Simulation summary

alpha-MnMoO4-type chromium vanadate, neutral Cr vacancy defect, 4g position, fractional coordinates 0, 0.18, 0, Cr-rich chemical potential by r2SCAN+U -> net moment change 4 μ_B
BaAgAsS3 (C2/m), (110) surface, ending in BaAgS over S by r2SCAN+rVV10 -> outward displacement of the outermost S atoms relative to the slab centre -0.01 angstrom, outward displacement of the outermost Ba atoms relative to the slab centre -0.33 angstrom, outward displacement of the outermost Ag atoms relative to the slab centre -0.32 angstrom
ceria (CeO2) (Fm-3m), interstitial Cr by HSE06 -> emission linewidth at 300 K for electron capture by the +4 charge state 0.63 eV
Nb3O5(1 1 2) surface (Cc, #9), outermost layer 5 O, subsurface 6 Nb, from the bulk band edges by r2SCAN -> EA 4.0 eV
Sc2Si9B36C(2 0 -1) surface (Cm, #8), outermost layer a half layer of Sc, subsurface Si, from the bulk band edges by r2SCAN -> EA 4.3 eV
Al2Sn(BO3)2F2 (I41/amd, #141), F vacancy defect by r2SCAN with HSE06 band edges -> (+/0) level relative to the valence band maximum 3.98 eV, (+/0) level's depth below the conduction band minimum 1.36 eV, (0/-) level relative to the valence band maximum 4.43 eV, (0/-) level's depth below the conduction band minimum 0.90 eV
ScNiRu (Imma), (011) surface, ending in half a plane of Ru over Sc by r2SCAN -> scalar surface stress ½ Tr f (positive if tensile) 3.1 N/m
Zr2Se3S (Pmn21) by r2SCAN+rVV10 -> calculated monolayer band gap 0.87 eV, calculated Eg,dir (monolayer) 0.94 eV
TbCu4Al8 (I4/mmm), (100) surface, ending in TbAl4 over Al by r2SCAN -> vacuum work function 4.0 eV
NbAs (niobium arsenide) (I41md, #109), Ni at infinite dilution by r2SCAN (remark: it replaces Nb; with a chemical potential of -1.35 eV for the replaced atom) -> heat of solution with respect to the pure elemental solute 1.81 eV
MgCoBO4 (Pnma, #62), F on the O site, Wyckoff 8d, x = 0.15, y = 0.54, z = 0.28, optimal growth conditions for forming this defect by r2SCAN with HSE06 band edges -> defect formation energy of the +1 charge state for EF at the valence band edge -1.26 eV, defect formation energy of the 0 charge state for EF at the valence band edge 1.64 eV
Ba2Ir2InSn3(0 0 1) surface (Cm, #8), outermost layer Sn, subsurface BaIr and, on the other side, outermost layer In, subsurface BaIr by r2SCAN -> mean E_surf 0.80 J/m^2, mean direction-averaged surface stress (tensile positive) 0.6 N/m
zinc-blende ZnSe (F-43m, #216), Se antisite on the Zn site by DD-RSH-CAM -> (2+/+) level relative to the valence band maximum 0.57 eV, (2+/+) level's depth below the conduction band minimum 2.49 eV, (+/0) level relative to the valence band maximum 0.96 eV, (+/0) level's depth below the conduction band minimum 2.10 eV, (0/-) level relative to the valence band maximum 2.21 eV, (0/-) level's depth below the conduction band minimum 0.85 eV
Sr9Cu2Zn4O14 (C2/m, #12), neutral O vacancy defect, Wyckoff position 4i (0.08, 0, 0.59), O-rich limit by r2SCAN -> formation energy without structural relaxation 4.69 eV, net moment change 0.0 μ_B
Ba2P2TeO9 (P-1), (011) surface, ending in O over O and Te by r2SCAN -> outward displacement of the outermost O atoms relative to the slab centre -0.19 angstrom
α-bismuth tantalate, O vacancy defect, Wyckoff position 8e (0.14, 0.7, 0.01), at the chemical potential limit most favorable to the defect by r2SCAN with HSE06 band edges (remark: further charges may be stable) -> defect formation energy of the +2 charge state for EF at the valence band edge -4.00 eV, defect formation energy of the +1 charge state for EF at the valence band edge -0.10 eV, defect formation energy of the 0 charge state for EF at the valence band edge 3.37 eV, defect formation energy of the -1 charge state for EF at the valence band edge 6.89 eV, defect formation energy of the -2 charge state for EF at the valence band edge 10.07 eV